Relaxed structures from a DFT study of Al(CH3)2 adsorbed on Al-terminated Al3Ta(110) precovered with 3.6 N(CH3)2 per nm²

They can include metastable forms and reference structures, such as a clean host or a free molecule. Learned potentials proposed many of the starting structures, and made any amorphous part.

A slab (Al67C12H36N5Ta18), relaxed in rev-vdW-DF2 with the first 48 atoms held:
138
Lattice="10.8783 0 0 -2.7196 12.8247 0 0 0 25" pbc="T T F"
Al 1.36 2.138 6
Al 4.079 2.138 6
Al 6.799 2.138 6
Al 9.518 2.138 6
Al -1.36 6.412 6
Al 1.36 6.412 6
Al 4.079 6.412 6
Al 6.799 6.412 6
Al -1.36 10.687 6
Al 1.36 10.687 6
Al 4.079 10.687 6
Al 6.799 10.687 6
Al 0 0 7.36
Ta 2.72 0 7.36
Al 5.439 0 7.36
Ta 8.159 0 7.36
Ta 0 4.275 7.36
Al 2.72 4.275 7.36
Ta 5.439 4.275 7.36
Al 8.159 4.275 7.36
Al 0 8.55 7.36
Ta 2.72 8.55 7.36
Al 5.439 8.55 7.36
Ta 8.159 8.55 7.36
Al 1.36 2.138 8.72
Al 4.079 2.138 8.72
Al 6.799 2.138 8.72
Al 9.518 2.138 8.72
Al -1.36 6.412 8.72
Al 1.36 6.412 8.72
Al 4.079 6.412 8.72
Al 6.799 6.412 8.72
Al -1.36 10.687 8.72
Al 1.36 10.687 8.72
Al 4.079 10.687 8.72
Al 6.799 10.687 8.72
Ta 0 0 10.079
Al 2.72 0 10.079
Ta 5.439 0 10.079
Al 8.159 0 10.079
Al 0 4.275 10.079
Ta 2.72 4.275 10.079
Al 5.439 4.275 10.079
Ta 8.159 4.275 10.079
Ta 0 8.55 10.079
Al 2.72 8.55 10.079
Ta 5.439 8.55 10.079
Al 8.159 8.55 10.079
Al 1.366 2.143 11.434
Al 4.082 2.138 11.446
Al 9.508 2.153 11.434
Al -1.361 6.416 11.385
Al 1.359 6.413 11.383
Al 4.088 6.413 11.363
Al -1.365 10.696 11.398
Al 1.361 10.688 11.416
Al 6.807 10.691 11.425
Al 6.799 2.143 11.453
Al 6.79 6.422 11.49
Al 4.085 10.683 11.464
Ta 8.175 8.529 12.73
Ta -0.002 12.803 12.728
Ta 5.449 12.796 12.744
Ta 0.007 4.26 12.786
Ta 5.43 4.291 12.764
Ta 2.718 8.529 12.823
Al 0.003 0.038 12.932
Al 2.719 4.26 12.895
Al 8.148 4.311 12.923
Al -0.016 8.586 12.957
Al 5.476 8.573 13.021
Al 2.73 12.81 13.143
Al 4.104 6.39 13.933
Al -1.345 6.441 13.986
Al 1.325 6.398 13.986
Al 9.52 2.135 14.146
Al -1.403 10.728 14.064
Al 1.29 10.702 14.092
Al 6.838 10.721 14.138
Al 1.404 2.139 14.175
Al 4.104 2.197 14.164
Al 6.812 2.203 14.179
Al 4.111 10.703 14.233
Al 6.816 6.4 14.378
N 8.213 2.298 15.647
Al 2.447 8.873 15.639
N 8.213 10.833 15.647
N 2.759 2.351 15.671
H 8.38 4.399 15.823
H 2.646 4.466 15.8
H 0.055 0.114 15.927
H 8.222 8.742 15.875
H 8.097 0.218 15.986
H 2.879 0.278 16.032
H 5.381 8.686 16.119
H -0.028 9.361 16.163
N 3.851 10.182 16.172
H 4.818 5.593 16.337
N 6.783 6.341 16.252
C 0.802 10.073 16.273
H 0.379 11.089 16.27
C 8.337 3.512 16.463
C 2.703 3.592 16.464
C 8.294 9.637 16.503
C 8.241 12.013 16.521
C 2.896 1.217 16.603
C 8.104 1.153 16.564
H 8.797 6.885 16.623
H 2.723 11.929 16.649
C 4.987 9.476 16.779
C 5.648 5.864 17.008
H 2.958 6.674 17.024
H 1.229 7.062 17.038
H 5.793 10.197 16.986
H 9.256 3.471 17.078
H 1.809 3.598 17.115
H 7.47 3.612 17.14
H 3.6 3.69 17.1
C 2.241 7.505 17.081
H -1.64 9.617 17.071
C 3.444 11.24 17.113
H -1.724 12.013 17.14
H 7.172 1.226 17.155
H 3.852 1.282 17.16
C 7.877 6.605 17.163
H 7.485 9.62 17.247
H 7.376 12.007 17.208
H 8.953 1.14 17.272
H 2.073 1.212 17.34
H 1.187 9.956 17.302
H 4.324 11.821 17.43
H 5.891 4.956 17.605
H 5.276 6.623 17.729
H 4.696 9.012 17.741
H 8.12 5.714 17.778
H 7.637 7.416 17.882
H 2.993 10.813 18.028
H 2.343 7.956 18.086

A slab (Al67C12H36N5Ta18), relaxed in rev-vdW-DF2 with the first 48 atoms held:
138
Lattice="10.8783 0 0 -2.7196 12.8247 0 0 0 25" pbc="T T F"
Al 1.36 2.138 6
Al 4.079 2.138 6
Al 6.799 2.138 6
Al 9.518 2.138 6
Al -1.36 6.412 6
Al 1.36 6.412 6
Al 4.079 6.412 6
Al 6.799 6.412 6
Al -1.36 10.687 6
Al 1.36 10.687 6
Al 4.079 10.687 6
Al 6.799 10.687 6
Al 0 0 7.36
Ta 2.72 0 7.36
Al 5.439 0 7.36
Ta 8.159 0 7.36
Ta 0 4.275 7.36
Al 2.72 4.275 7.36
Ta 5.439 4.275 7.36
Al 8.159 4.275 7.36
Al 0 8.55 7.36
Ta 2.72 8.55 7.36
Al 5.439 8.55 7.36
Ta 8.159 8.55 7.36
Al 1.36 2.138 8.72
Al 4.079 2.138 8.72
Al 6.799 2.138 8.72
Al 9.518 2.138 8.72
Al -1.36 6.412 8.72
Al 1.36 6.412 8.72
Al 4.079 6.412 8.72
Al 6.799 6.412 8.72
Al -1.36 10.687 8.72
Al 1.36 10.687 8.72
Al 4.079 10.687 8.72
Al 6.799 10.687 8.72
Ta 0 0 10.079
Al 2.72 0 10.079
Ta 5.439 0 10.079
Al 8.159 0 10.079
Al 0 4.275 10.079
Ta 2.72 4.275 10.079
Al 5.439 4.275 10.079
Ta 8.159 4.275 10.079
Ta 0 8.55 10.079
Al 2.72 8.55 10.079
Ta 5.439 8.55 10.079
Al 8.159 8.55 10.079
Al 1.365 2.143 11.434
Al 4.081 2.138 11.446
Al 9.507 2.152 11.434
Al 1.358 6.412 11.382
Al 4.087 6.413 11.363
Al 9.516 6.417 11.385
Al -1.366 10.696 11.398
Al 1.36 10.688 11.416
Al 6.806 10.691 11.425
Al 6.798 2.144 11.453
Al 6.789 6.421 11.49
Al 4.085 10.683 11.464
Ta 8.172 8.529 12.73
Ta -0.004 12.804 12.727
Ta 5.447 12.796 12.743
Ta 0.005 4.26 12.786
Ta 5.428 4.291 12.764
Ta 2.715 8.529 12.822
Al 0 0.039 12.932
Al 2.717 4.26 12.895
Al 8.145 4.311 12.924
Al -0.018 8.586 12.957
Al 5.473 8.573 13.021
Al 2.727 12.81 13.142
Al 4.101 6.39 13.933
Al -1.348 6.441 13.985
Al 1.322 6.399 13.985
Al 9.517 2.136 14.146
Al -1.407 10.728 14.063
Al 1.287 10.703 14.09
Al 6.833 10.722 14.137
Al 1.401 2.139 14.174
Al 4.101 2.197 14.164
Al 6.808 2.202 14.179
Al 4.108 10.702 14.233
Al 6.813 6.4 14.377
N 8.208 2.297 15.647
Al 2.441 8.874 15.639
N 8.207 10.833 15.646
N 2.755 2.352 15.671
H 8.365 4.399 15.823
H 2.642 4.466 15.8
H 0.05 0.115 15.926
H 8.211 8.741 15.875
H 8.097 0.216 15.986
H 2.876 0.278 16.032
H 5.374 8.681 16.118
H -0.034 9.365 16.161
N 3.846 10.179 16.172
H 4.813 5.599 16.339
N 6.78 6.343 16.251
C 0.797 10.076 16.273
H 0.376 11.092 16.265
C 8.329 3.512 16.463
C 2.699 3.592 16.463
C 8.288 9.637 16.503
C 8.237 12.013 16.52
C 2.892 1.217 16.603
C 8.102 1.152 16.564
H 8.795 6.884 16.619
H 2.722 11.929 16.648
C 4.98 9.471 16.779
C 5.646 5.866 17.009
H 2.955 6.676 17.025
H 1.223 7.049 17.015
H 5.787 10.191 16.988
H 9.25 3.475 17.075
H 1.805 3.598 17.115
H 7.463 3.606 17.142
H 3.596 3.69 17.1
C 2.23 7.501 17.076
H -1.646 9.615 17.069
C 3.441 11.238 17.113
H -1.727 12.013 17.138
H 7.169 1.222 17.154
H 3.847 1.283 17.16
C 7.876 6.604 17.16
H 7.48 9.623 17.248
H 7.373 12.007 17.209
H 8.951 1.141 17.272
H 2.068 1.212 17.339
H 1.178 9.96 17.303
H 4.321 11.818 17.43
H 5.888 4.956 17.603
H 5.277 6.625 17.732
H 4.688 9.006 17.74
H 8.12 5.713 17.774
H 7.638 7.415 17.881
H 2.988 10.812 18.027
H 2.312 7.948 18.084

A slab (Al67C12H36N5Ta18), relaxed in rev-vdW-DF2 with the first 48 atoms held:
138
Lattice="10.8783 0 0 -2.7196 12.8247 0 0 0 25" pbc="T T F"
Al 1.36 2.138 6
Al 4.079 2.138 6
Al 6.799 2.138 6
Al 9.518 2.138 6
Al -1.36 6.412 6
Al 1.36 6.412 6
Al 4.079 6.412 6
Al 6.799 6.412 6
Al -1.36 10.687 6
Al 1.36 10.687 6
Al 4.079 10.687 6
Al 6.799 10.687 6
Al 0 0 7.36
Ta 2.72 0 7.36
Al 5.439 0 7.36
Ta 8.159 0 7.36
Ta 0 4.275 7.36
Al 2.72 4.275 7.36
Ta 5.439 4.275 7.36
Al 8.159 4.275 7.36
Al 0 8.55 7.36
Ta 2.72 8.55 7.36
Al 5.439 8.55 7.36
Ta 8.159 8.55 7.36
Al 1.36 2.138 8.72
Al 4.079 2.138 8.72
Al 6.799 2.138 8.72
Al 9.518 2.138 8.72
Al -1.36 6.412 8.72
Al 1.36 6.412 8.72
Al 4.079 6.412 8.72
Al 6.799 6.412 8.72
Al -1.36 10.687 8.72
Al 1.36 10.687 8.72
Al 4.079 10.687 8.72
Al 6.799 10.687 8.72
Ta 0 0 10.079
Al 2.72 0 10.079
Ta 5.439 0 10.079
Al 8.159 0 10.079
Al 0 4.275 10.079
Ta 2.72 4.275 10.079
Al 5.439 4.275 10.079
Ta 8.159 4.275 10.079
Ta 0 8.55 10.079
Al 2.72 8.55 10.079
Ta 5.439 8.55 10.079
Al 8.159 8.55 10.079
Al 1.361 2.146 11.435
Al 4.076 2.145 11.428
Al 6.808 2.143 11.435
Al 9.512 2.147 11.442
Al 1.363 6.406 11.393
Al 4.095 6.418 11.421
Al 6.793 6.424 11.422
Al 9.515 6.417 11.435
Al -1.37 10.695 11.433
Al 1.358 10.695 11.428
Al 4.07 10.694 11.429
Al 6.803 10.698 11.431
Ta 5.447 4.269 12.734
Ta 2.716 8.532 12.721
Ta 8.143 8.54 12.715
Ta -0.013 12.818 12.72
Ta 5.438 12.79 12.742
Ta 0 4.264 12.893
Al 2.758 4.255 12.907
Al 5.429 8.599 12.914
Al -0.001 0.039 12.961
Al 8.133 4.303 12.964
Al -0.009 8.577 13.03
Al 2.712 12.803 12.959
Al 1.429 6.466 13.984
Al 4.1 2.111 14.122
Al 6.777 2.115 14.13
Al 4.106 6.431 14.128
Al 6.764 6.49 14.115
Al 9.468 6.544 14.147
Al -1.369 10.729 14.137
Al 1.331 10.732 14.132
Al 9.443 2.126 14.172
Al 1.435 2.151 14.172
Al 4.017 10.661 14.172
Al 6.808 10.714 14.15
Al -0.177 4.689 15.54
N 5.426 6.704 15.648
N 8.072 2.226 15.688
N 2.812 2.255 15.676
N 2.627 10.705 15.686
N 8.174 10.852 15.666
H 5.367 8.826 15.814
H 0.021 0.135 15.931
H 7.859 4.326 15.908
H 3.016 4.361 15.905
H 2.46 8.598 15.921
H 8.167 0.138 16.034
H 2.714 0.171 16.039
H 8.092 8.767 15.965
H 2.75 12.794 16.011
H 5.498 4.647 16.051
H -1.126 7.665 16.079
C -1.042 6.594 16.322
C 3.11 3.437 16.495
C 7.837 3.411 16.521
C 5.381 7.929 16.453
C 2.383 9.515 16.523
C 8.191 12.038 16.532
C 2.8 1.112 16.602
C 8.087 1.074 16.604
C 5.476 5.592 16.604
C 8.246 9.681 16.554
C 2.679 11.86 16.588
H 4.143 3.361 16.873
H -0.121 6.566 16.935
H 6.842 3.338 16.995
H 8.986 6.344 16.978
H 1.368 9.559 16.968
H 4.481 7.93 17.089
H 6.258 7.98 17.118
H -1.649 9.631 17.062
H 3.731 1.097 17.195
H 7.16 1.054 17.205
H 6.378 5.668 17.241
H 1.777 11.899 17.222
H -1.785 12.037 17.165
H 7.313 12.036 17.201
H 1.957 1.198 17.311
H 8.936 1.156 17.306
H 8.577 3.482 17.328
H 4.595 5.611 17.272
H 7.469 9.743 17.337
H 3.555 11.786 17.258
H 2.448 3.491 17.369
C 0.097 4.065 17.417
H 3.109 9.472 17.355
H 0.274 2.983 17.528
H 0.953 4.599 17.857
H -0.77 4.338 18.037

A slab (Al66C10H30N5Ta18), relaxed in rev-vdW-DF2 with the first 48 atoms held:
129
Lattice="10.8783 0 0 -2.7196 12.8247 0 0 0 25" pbc="T T F"
Al 1.36 2.138 6
Al 4.079 2.138 6
Al 6.799 2.138 6
Al 9.518 2.138 6
Al -1.36 6.412 6
Al 1.36 6.412 6
Al 4.079 6.412 6
Al 6.799 6.412 6
Al -1.36 10.687 6
Al 1.36 10.687 6
Al 4.079 10.687 6
Al 6.799 10.687 6
Al 0 0 7.36
Ta 2.72 0 7.36
Al 5.439 0 7.36
Ta 8.159 0 7.36
Ta 0 4.275 7.36
Al 2.72 4.275 7.36
Ta 5.439 4.275 7.36
Al 8.159 4.275 7.36
Al 0 8.55 7.36
Ta 2.72 8.55 7.36
Al 5.439 8.55 7.36
Ta 8.159 8.55 7.36
Al 1.36 2.138 8.72
Al 4.079 2.138 8.72
Al 6.799 2.138 8.72
Al 9.518 2.138 8.72
Al -1.36 6.412 8.72
Al 1.36 6.412 8.72
Al 4.079 6.412 8.72
Al 6.799 6.412 8.72
Al -1.36 10.687 8.72
Al 1.36 10.687 8.72
Al 4.079 10.687 8.72
Al 6.799 10.687 8.72
Ta 0 0 10.079
Al 2.72 0 10.079
Ta 5.439 0 10.079
Al 8.159 0 10.079
Al 0 4.275 10.079
Ta 2.72 4.275 10.079
Al 5.439 4.275 10.079
Ta 8.159 4.275 10.079
Ta 0 8.55 10.079
Al 2.72 8.55 10.079
Ta 5.439 8.55 10.079
Al 8.159 8.55 10.079
Al 1.37 2.145 11.434
Al 4.083 2.145 11.446
Al 6.797 2.144 11.449
Al 9.51 2.149 11.436
Al 1.357 6.413 11.406
Al 4.084 6.415 11.376
Al 9.516 6.415 11.385
Al -1.365 10.692 11.43
Al 1.361 10.692 11.396
Al 6.81 10.686 11.419
Al 6.785 6.421 11.484
Al 4.082 10.686 11.475
Ta 8.174 8.516 12.738
Ta 0.014 12.814 12.734
Ta 5.457 12.795 12.725
Ta 0.001 4.255 12.787
Ta 5.425 4.296 12.76
Ta 2.71 8.532 12.768
Al 0.016 0.033 12.929
Al 2.713 4.269 12.893
Al 8.143 4.303 12.92
Al -0.011 8.559 12.999
Al 5.46 8.584 13.043
Al 2.747 12.818 13.094
Al -1.343 6.425 13.988
Al 1.346 6.416 14.039
Al 4.062 6.404 13.967
Al 1.346 10.679 14.001
Al -1.344 10.712 14.129
Al 6.829 10.747 14.125
Al 1.401 2.148 14.183
Al 9.509 2.119 14.153
Al 4.101 2.199 14.165
Al 6.798 2.19 14.176
Al 4.084 10.695 14.296
Al 6.79 6.39 14.379
N 8.181 2.261 15.646
N 8.183 10.844 15.614
N 2.759 2.329 15.672
H 2.649 4.446 15.819
H 8.346 4.367 15.82
H 8.093 8.747 15.822
H 0.053 0.12 15.926
H 2.899 0.243 16.044
H 8.046 0.164 16.021
N 6.735 6.36 16.246
H 5.115 8.743 16.241
N 4.087 10.586 16.161
H 4.723 5.724 16.347
H 2.924 12.325 16.426
C 8.278 3.482 16.461
C 2.713 3.566 16.474
C 8.177 9.634 16.461
C 8.206 12.011 16.507
C 8.072 1.115 16.572
C 2.896 1.189 16.604
H 8.757 6.873 16.613
C 4.383 9.33 16.82
C 3.147 11.37 16.931
C 5.575 5.948 17.009
H 3.478 8.693 16.954
H 9.174 3.441 17.107
H 1.827 3.565 17.136
H 7.387 3.587 17.105
H 3.618 3.658 17.1
H -1.77 9.563 17.054
H 2.173 10.842 17.081
H -1.774 11.986 17.147
H 7.151 1.204 17.175
H 3.843 1.268 17.172
C 7.833 6.608 17.155
H 7.319 9.655 17.156
H 7.318 12.004 17.162
H 8.928 1.109 17.269
H 2.065 1.181 17.331
H 5.772 5.03 17.608
H 5.25 6.733 17.723
H 8.062 5.715 17.773
H 4.81 9.5 17.831
H 7.606 7.426 17.87
H 3.538 11.602 17.945
